[DFT (PBEsol)] L21 AlMnRh2: density of states N(E) averaged over approximately E_F ± 0.4 eV = 0.575 states/eV per atom, near-E_F spin polarization = 80.02 %, maximum atom-resolved spin moment = 3.381 Bohr magnetons
[hybrid DFT (HSE06)] (111) CMg2Rh6 surface (Fm-3m), film thickness 18.1 Å: calculated band-gap energy = 0.00 eV
[PET-OMat-S (machine-learned potential)] NiPd2Te6 (P-31m), V_Te⁰, 27-site supercell, all Δμ = 0 relative to the elemental phases: formation energy E_f = 1.10 eV
[r²SCAN+rVV10] CoGe4Pd (R-3m), Ga_Co, 1-in-4 replacement: density of states N(E) averaged over approximately E_F ± 0.4 eV = 0.363 states/eV per atom
[DFT (PBEsol)] La2RuSi (R3m) (remark: without LO-TO splitting): highest Γ-point phonon frequency = 367 cm-1
[hybrid DFT (HSE06)] full-Heusler HfNi2Sn (remark: doubtful: it includes the strain energy of another functional's geometry): ΔE_f = -0.57 eV per atom
[hybrid DFT (HSE06)] CIn2Ti4 (I41/amd): calculated band-gap energy = 0.00 eV
[DFT (r2SCAN)] ordered WGe0.5Si1.5 (P21/m), V_Ge⁰, cell size N_atoms = 24: average outward displacement of the defect's nearest neighbors = -0.048 Å, displacement d_max of the most displaced host atom = 0.149 Å